Relaxed structures from a DFT study of interstitial H at the Ga core of the Lomer edge dislocation in GaP (F-43m)

They can include metastable forms and reference structures, such as a clean host or a free molecule. Learned potentials proposed many of the starting structures, and made any amorphous part.

The defect in the dipole's cell (Ga280HP280, charge -1), relaxed in r2SCAN:
561
Lattice="19.1433 -19.3605 -1.9294 19.1434 19.3605 1.9258 0 0 15.4207" pbc="T T T"
Ga 19.146 -17.299 -0.002
P 21.164 -15.917 -0.002
P 17.364 -15.844 -0.001
Ga 19.655 -11.758 0
Ga 23.479 -11.801 0.004
Ga 15.903 -11.667 -0.001
Ga 12.14 -11.51 -0.001
P 25.474 -10.455 0.005
P 21.591 -10.377 0.002
P 10.204 -10.251 -0.001
P 14.071 -10.257 -0.001
P 17.815 -10.33 0
Ga 8.292 -6.409 0
Ga 12.12 -6.414 0
Ga 15.883 -6.312 0.001
Ga 19.617 -6.227 0
Ga 23.475 -6.208 -0.001
Ga 27.395 -6.15 -0.001
Ga 31.31 -6.151 -0.002
P 10.208 -5.156 0.001
P 6.459 -5.014 -0.002
P 13.962 -5.027 0.002
P 17.679 -4.854 0.003
P 21.491 -4.833 -0.001
P 25.378 -4.78 -0.001
P 33.328 -4.778 -0.004
P 29.354 -4.701 -0.002
Ga 8.993 -1.164 -0.013
Ga 11.426 -1.201 -0.018
Ga 15.203 -0.867 0.031
Ga 5.286 -0.797 0.004
Ga 1.436 -0.715 0.002
Ga 19.006 -0.729 0.002
Ga 22.874 -0.674 0
Ga 35.839 -0.668 -0.003
Ga 26.788 -0.589 -0.002
Ga 31.913 -0.586 -0.002
P 13.1 0.424 0.073
P 18.769 -18.645 1.926
Ga 21.384 -14.55 1.926
Ga 17.587 -14.493 1.926
P 23.396 -13.204 1.926
P 19.544 -13.123 1.926
P 15.83 -12.99 1.926
Ga 10.204 -8.962 1.927
Ga 14.066 -8.967 1.927
Ga 17.827 -8.993 1.928
Ga 21.608 -8.991 1.929
Ga 25.483 -9.03 1.931
P 8.272 -7.696 1.928
P 12.139 -7.7 1.928
P 15.947 -7.624 1.929
P 19.697 -7.591 1.929
P 23.539 -7.611 1.929
P 27.415 -7.587 1.926
Ga 10.207 -3.871 1.924
Ga 6.576 -3.702 1.922
Ga 13.843 -3.719 1.927
Ga 17.51 -3.506 1.937
Ga 21.323 -3.456 1.927
Ga 25.26 -3.376 1.927
Ga 33.449 -3.373 1.924
Ga 29.352 -3.256 1.925
P 8.454 -2.41 1.917
P 11.97 -2.421 1.925
P 4.902 -2.13 1.931
P 19.316 -2.074 1.931
P 23.177 -2.039 1.928
P 35.534 -2.034 1.924
P 27.178 -1.93 1.926
P 31.529 -1.93 1.925
Ga 7.821 1.83 1.928
Ga 12.591 1.853 1.941
Ga 3.857 2.012 1.929
Ga 16.566 2.007 1.93
Ga 20.415 2.06 1.927
Ga 24.162 2.127 1.925
Ga 34.533 2.126 1.925
Ga 27.695 2.561 1.927
Ga 30.996 2.558 1.924
P 10.201 2.973 1.922
P 5.965 3.332 1.93
P 14.454 3.33 1.935
P 18.393 3.444 1.928
P 22.189 3.522 1.926
P 25.756 3.773 1.926
P 32.936 3.77 1.924
P 29.347 4.111 1.925
Ga 8.245 7.437 1.947
Ga 12.141 7.408 1.928
Ga 16.068 7.558 1.931
Ga 19.895 7.608 1.927
Ga 23.648 7.698 1.927
Ga 27.41 7.852 1.925
P 10.203 8.868 1.928
P 14.064 8.886 1.926
P 17.957 8.985 1.926
P 21.737 9.036 1.926
P 25.481 9.107 1.926
Ga 19.95 13.144 1.926
Ga 23.681 13.06 1.925
Ga 16.087 13.154 1.926
P 18.072 14.533 1.926
P 21.89 14.522 1.926
P 15.537 -2.167 1.96
Ga 19.151 -17.298 3.853
P 21.171 -15.917 3.852
P 17.367 -15.844 3.854
Ga 19.66 -11.76 3.854
Ga 23.489 -11.808 3.852
Ga 15.904 -11.668 3.854
Ga 12.141 -11.51 3.854
P 25.489 -10.471 3.852
P 21.598 -10.383 3.853
P 10.204 -10.251 3.854
P 14.072 -10.259 3.854
P 17.818 -10.333 3.854
Ga 8.293 -6.405 3.854
Ga 12.117 -6.41 3.854
Ga 15.876 -6.308 3.855
Ga 19.614 -6.225 3.857
Ga 23.471 -6.204 3.854
Ga 31.31 -6.151 3.853
Ga 27.396 -6.148 3.853
P 10.207 -5.149 3.853
P 6.459 -5.011 3.851
P 13.956 -5.022 3.856
P 17.674 -4.852 3.863
P 21.487 -4.83 3.855
P 25.377 -4.779 3.855
P 33.328 -4.778 3.852
P 29.355 -4.7 3.853
Ga 8.993 -1.181 3.853
Ga 11.415 -1.183 3.853
Ga 5.305 -0.789 3.856
Ga 15.111 -0.79 3.859
Ga 1.446 -0.712 3.856
Ga 18.975 -0.716 3.854
Ga 22.862 -0.67 3.854
Ga 35.844 -0.667 3.851
Ga 26.783 -0.588 3.852
Ga 31.915 -0.585 3.853
P 7.413 0.515 3.856
P 12.996 0.514 3.855
P 3.503 0.668 3.857
P 16.913 0.664 3.857
P 20.791 0.714 3.855
P 24.659 0.809 3.853
P 34.041 0.805 3.852
P 28.228 1.288 3.854
P 30.462 1.284 3.851
Ga 10.206 4.448 3.858
Ga 6.14 4.717 3.857
Ga 14.27 4.722 3.862
Ga 18.171 4.812 3.856
Ga 21.963 4.872 3.853
Ga 25.656 5.091 3.853
Ga 33.037 5.088 3.852
Ga 29.347 5.354 3.853
P 8.242 5.962 3.854
P 12.167 5.959 3.854
P 16.158 6.158 3.855
P 20.007 6.244 3.853
P 23.72 6.376 3.853
P 27.417 6.572 3.853
P 31.277 6.57 3.852
Ga 10.208 10.317 3.856
Ga 14.068 10.322 3.855
Ga 17.948 10.373 3.854
Ga 21.73 10.375 3.854
Ga 25.488 10.398 3.853
P 16.014 11.747 3.853
P 23.61 11.745 3.853
P 12.144 11.772 3.855
P 19.86 11.776 3.854
Ga 18.247 15.91 3.854
Ga 22.073 15.878 3.855
P 20.253 17.296 3.855
P 18.769 -18.645 5.78
Ga 21.384 -14.551 5.779
Ga 17.587 -14.493 5.781
P 23.396 -13.204 5.779
P 19.544 -13.123 5.781
P 15.83 -12.99 5.781
Ga 10.203 -8.962 5.781
Ga 14.064 -8.966 5.781
Ga 17.825 -8.993 5.78
Ga 21.61 -8.994 5.778
Ga 25.484 -9.03 5.773
P 8.272 -7.694 5.782
P 12.137 -7.699 5.781
P 15.945 -7.624 5.781
P 19.698 -7.596 5.78
P 23.539 -7.612 5.777
P 27.416 -7.587 5.779
Ga 10.207 -3.872 5.782
Ga 6.572 -3.707 5.782
Ga 13.84 -3.712 5.782
Ga 17.486 -3.484 5.781
Ga 21.313 -3.452 5.781
Ga 25.255 -3.373 5.781
Ga 33.45 -3.372 5.779
Ga 29.351 -3.255 5.781
P 8.45 -2.419 5.782
P 11.966 -2.419 5.782
P 4.907 -2.127 5.782
P 15.507 -2.132 5.782
P 19.304 -2.067 5.781
P 23.169 -2.036 5.782
P 35.536 -2.034 5.779
P 27.173 -1.928 5.78
P 31.531 -1.929 5.78
Ga 7.844 1.834 5.782
Ga 12.559 1.838 5.782
Ga 3.869 2.015 5.783
Ga 16.544 2.017 5.781
Ga 20.406 2.062 5.782
Ga 24.156 2.128 5.78
Ga 34.536 2.127 5.78
Ga 27.694 2.56 5.782
Ga 30.996 2.558 5.778
P 10.204 2.977 5.782
P 5.978 3.331 5.782
P 14.431 3.328 5.781
P 18.384 3.443 5.782
P 22.183 3.522 5.781
P 25.753 3.772 5.781
P 32.937 3.769 5.779
P 29.346 4.11 5.78
Ga 8.267 7.408 5.782
Ga 12.145 7.411 5.782
Ga 16.068 7.555 5.782
Ga 19.895 7.607 5.781
Ga 23.648 7.697 5.781
Ga 27.41 7.852 5.78
P 10.206 8.866 5.782
P 14.067 8.888 5.782
P 17.957 8.983 5.781
P 21.737 9.036 5.781
P 25.481 9.106 5.781
Ga 19.951 13.145 5.782
Ga 23.683 13.062 5.779
Ga 16.087 13.154 5.782
P 18.073 14.533 5.782
P 21.89 14.523 5.782
Ga 19.146 -17.299 7.707
P 21.164 -15.917 7.706
P 17.364 -15.844 7.708
Ga 19.655 -11.758 7.706
Ga 23.479 -11.802 7.701
Ga 15.902 -11.668 7.707
Ga 12.14 -11.51 7.708
P 25.474 -10.456 7.699
P 21.591 -10.378 7.706
P 10.203 -10.251 7.709
P 14.07 -10.258 7.708
P 17.814 -10.331 7.707
Ga 8.293 -6.406 7.71
Ga 12.117 -6.41 7.708
Ga 15.877 -6.309 7.708
Ga 19.615 -6.227 7.704
Ga 23.473 -6.208 7.705
Ga 31.31 -6.151 7.707
Ga 27.395 -6.15 7.707
P 10.207 -5.149 7.711
P 6.459 -5.011 7.712
P 13.956 -5.023 7.707
P 17.675 -4.854 7.699
P 21.488 -4.832 7.705
P 25.377 -4.78 7.707
P 33.328 -4.778 7.706
P 29.354 -4.702 7.708
Ga 8.993 -1.181 7.711
Ga 11.415 -1.183 7.71
Ga 5.305 -0.789 7.709
Ga 15.111 -0.79 7.704
Ga 1.446 -0.712 7.71
Ga 18.975 -0.716 7.708
Ga 22.862 -0.669 7.709
Ga 35.844 -0.667 7.706
Ga 26.783 -0.587 7.708
Ga 31.915 -0.585 7.707
P 7.413 0.515 7.708
P 12.996 0.514 7.708
P 3.503 0.668 7.709
P 16.913 0.664 7.705
P 20.791 0.715 7.708
P 24.658 0.809 7.707
P 34.041 0.805 7.707
P 28.228 1.288 7.709
P 30.462 1.284 7.706
Ga 10.206 4.448 7.706
Ga 6.14 4.717 7.707
Ga 14.27 4.722 7.7
Ga 18.171 4.812 7.707
Ga 21.963 4.872 7.708
Ga 25.656 5.091 7.708
Ga 33.037 5.088 7.707
Ga 29.346 5.354 7.707
P 8.242 5.961 7.71
P 12.166 5.959 7.709
P 16.158 6.158 7.709
P 20.007 6.244 7.708
P 23.72 6.375 7.708
P 27.417 6.571 7.707
P 31.277 6.57 7.707
Ga 10.208 10.317 7.708
Ga 14.068 10.322 7.71
Ga 17.948 10.373 7.707
Ga 21.732 10.376 7.708
Ga 25.489 10.4 7.707
P 16.014 11.746 7.709
P 23.612 11.747 7.708
P 12.144 11.772 7.709
P 19.86 11.775 7.708
Ga 18.249 15.911 7.709
Ga 22.076 15.881 7.708
P 20.257 17.297 7.709
P 18.76 -18.647 9.634
Ga 17.579 -14.493 9.636
Ga 21.367 -14.55 9.633
P 23.373 -13.191 9.63
P 19.533 -13.119 9.634
P 15.825 -12.988 9.635
Ga 10.204 -8.962 9.636
Ga 14.065 -8.967 9.635
Ga 17.826 -8.994 9.635
Ga 21.608 -8.993 9.634
Ga 25.483 -9.031 9.632
P 8.271 -7.697 9.636
P 12.139 -7.7 9.635
P 15.947 -7.624 9.634
P 19.697 -7.592 9.633
P 23.539 -7.612 9.634
P 27.414 -7.587 9.635
Ga 10.207 -3.872 9.639
Ga 6.576 -3.702 9.641
Ga 13.843 -3.719 9.635
Ga 17.511 -3.507 9.625
Ga 21.323 -3.457 9.633
Ga 25.259 -3.376 9.635
Ga 33.449 -3.373 9.633
Ga 29.352 -3.256 9.634
P 8.454 -2.41 9.646
P 11.97 -2.422 9.638
P 15.537 -2.167 9.603
P 4.902 -2.13 9.634
P 19.317 -2.075 9.63
P 23.177 -2.039 9.634
P 35.534 -2.035 9.633
P 27.177 -1.931 9.634
P 31.529 -1.93 9.634
Ga 7.821 1.829 9.636
Ga 12.591 1.854 9.622
Ga 3.857 2.012 9.637
Ga 16.565 2.006 9.631
Ga 20.415 2.06 9.636
Ga 24.162 2.127 9.635
Ga 34.533 2.126 9.635
Ga 27.695 2.561 9.637
Ga 30.996 2.558 9.633
P 10.201 2.972 9.642
P 5.965 3.332 9.634
P 14.453 3.33 9.627
P 18.393 3.444 9.636
P 22.189 3.522 9.635
P 25.756 3.773 9.636
P 32.936 3.769 9.634
P 29.347 4.111 9.635
Ga 8.245 7.436 9.617
Ga 12.141 7.408 9.635
Ga 16.068 7.558 9.633
Ga 19.895 7.609 9.634
Ga 23.648 7.698 9.635
Ga 27.41 7.852 9.635
P 10.203 8.868 9.636
P 14.064 8.886 9.639
P 17.957 8.985 9.635
P 21.737 9.037 9.635
P 25.481 9.107 9.635
Ga 19.95 13.144 9.636
Ga 23.683 13.061 9.637
Ga 16.087 13.154 9.636
P 18.073 14.533 9.636
P 21.89 14.522 9.635
Ga 15.203 -0.868 11.532
P 13.1 0.424 11.489
Ga 10.126 4.523 11.485
Ga 14.275 4.724 11.53
P 8.192 6.004 11.545
Ga 19.123 -17.3 11.563
P 21.122 -15.909 11.563
P 17.348 -15.842 11.564
Ga 19.655 -11.759 11.564
Ga 23.478 -11.804 11.563
Ga 15.902 -11.668 11.563
Ga 12.14 -11.51 11.564
P 25.476 -10.461 11.562
P 21.591 -10.378 11.563
P 10.204 -10.251 11.564
P 14.071 -10.257 11.564
P 17.814 -10.33 11.563
Ga 8.292 -6.409 11.564
Ga 12.12 -6.414 11.564
Ga 15.882 -6.313 11.562
Ga 19.617 -6.228 11.562
Ga 23.474 -6.208 11.563
Ga 31.309 -6.151 11.563
Ga 27.395 -6.149 11.563
P 10.208 -5.156 11.563
P 6.459 -5.014 11.566
P 13.962 -5.027 11.561
P 17.678 -4.854 11.56
P 21.491 -4.833 11.562
P 25.378 -4.78 11.564
P 33.327 -4.778 11.561
P 29.354 -4.7 11.563
Ga 8.994 -1.164 11.576
Ga 11.426 -1.201 11.581
Ga 5.286 -0.797 11.56
Ga 1.436 -0.715 11.564
Ga 19.006 -0.73 11.559
Ga 22.875 -0.674 11.562
Ga 35.839 -0.668 11.561
Ga 26.788 -0.589 11.562
Ga 31.913 -0.586 11.562
P 7.382 0.508 11.561
P 16.953 0.648 11.552
P 3.486 0.664 11.563
P 20.812 0.71 11.561
P 24.668 0.806 11.562
P 34.037 0.804 11.562
P 28.23 1.288 11.564
P 30.463 1.284 11.561
Ga 6.101 4.724 11.552
Ga 18.177 4.813 11.559
Ga 21.967 4.872 11.562
Ga 25.657 5.091 11.563
Ga 33.033 5.088 11.562
Ga 29.346 5.355 11.562
P 12.153 5.949 11.57
P 16.16 6.162 11.562
P 20.011 6.246 11.561
P 23.722 6.377 11.562
P 27.417 6.573 11.562
P 31.275 6.572 11.562
Ga 10.205 10.318 11.562
Ga 14.067 10.322 11.564
Ga 17.947 10.373 11.563
Ga 21.73 10.374 11.563
Ga 25.488 10.398 11.563
P 16.013 11.747 11.564
P 23.61 11.745 11.563
P 12.143 11.772 11.565
P 19.859 11.775 11.564
Ga 18.247 15.91 11.563
Ga 22.073 15.878 11.562
P 20.254 17.296 11.562
P 18.76 -18.647 13.492
Ga 17.579 -14.493 13.492
Ga 21.367 -14.549 13.493
P 23.373 -13.191 13.496
P 19.533 -13.118 13.493
P 15.826 -12.988 13.492
Ga 10.204 -8.963 13.492
Ga 14.067 -8.967 13.492
Ga 17.827 -8.994 13.492
Ga 21.608 -8.993 13.492
Ga 25.484 -9.031 13.492
P 8.272 -7.697 13.492
P 12.14 -7.7 13.492
P 15.948 -7.623 13.492
P 19.698 -7.592 13.492
P 23.54 -7.613 13.491
P 27.414 -7.586 13.491
Ga 10.207 -3.884 13.492
Ga 6.572 -3.704 13.492
Ga 13.858 -3.73 13.492
Ga 17.513 -3.507 13.491
Ga 21.326 -3.459 13.491
Ga 25.261 -3.376 13.492
Ga 33.449 -3.373 13.489
Ga 29.352 -3.256 13.491
P 8.457 -2.421 13.492
P 11.979 -2.443 13.492
P 15.541 -2.164 13.492
P 4.902 -2.13 13.492
P 19.32 -2.076 13.491
P 23.178 -2.039 13.492
P 35.533 -2.034 13.489
P 27.178 -1.93 13.491
P 31.53 -1.93 13.49
Ga 13.309 1.512 13.491
Ga 7.619 1.845 13.492
Ga 3.795 2.014 13.493
Ga 16.681 1.986 13.491
Ga 20.451 2.054 13.492
Ga 24.174 2.125 13.49
Ga 34.524 2.125 13.49
H 10.748 2.224 13.494
Ga 27.699 2.56 13.492
Ga 30.994 2.558 13.488
P 9.718 3.211 13.492
P 5.845 3.366 13.493
P 14.607 3.385 13.491
P 18.455 3.456 13.492
P 22.211 3.526 13.491
P 25.762 3.774 13.491
P 32.932 3.771 13.49
P 29.347 4.112 13.49
Ga 8.251 7.432 13.492
Ga 12.137 7.412 13.492
Ga 16.064 7.557 13.492
Ga 19.894 7.607 13.491
Ga 23.648 7.697 13.491
Ga 27.41 7.852 13.49
P 10.201 8.87 13.492
P 14.062 8.886 13.493
P 17.955 8.983 13.491
P 21.736 9.035 13.491
P 25.481 9.106 13.491
Ga 19.95 13.144 13.491
Ga 23.681 13.06 13.491
Ga 16.087 13.154 13.492
P 18.072 14.533 13.491
P 21.889 14.522 13.49
P 7.382 0.508 15.424
P 16.953 0.649 15.429
P 3.486 0.664 15.423
P 20.812 0.711 15.423
P 24.668 0.807 15.419
P 34.036 0.804 15.418
P 28.23 1.288 15.42
P 30.463 1.285 15.417
Ga 6.101 4.725 15.434
Ga 18.177 4.812 15.425
Ga 21.967 4.872 15.419
Ga 25.657 5.091 15.419
Ga 33.034 5.089 15.418
Ga 29.346 5.355 15.418
P 12.152 5.949 15.414
P 8.191 6.005 15.44
P 16.159 6.162 15.422
P 20.01 6.246 15.42
P 23.722 6.377 15.42
P 27.417 6.573 15.418
P 31.275 6.572 15.418
Ga 10.205 10.318 15.422
Ga 14.067 10.322 15.421
Ga 17.947 10.372 15.419
Ga 21.73 10.374 15.419
Ga 25.488 10.398 15.418
P 16.013 11.747 15.419
P 23.61 11.744 15.418
P 12.143 11.772 15.42
P 19.859 11.775 15.419
Ga 18.247 15.91 15.419
Ga 22.072 15.879 15.419
P 20.253 17.296 15.419
Ga 10.125 4.523 15.499
Ga 14.274 4.724 15.453
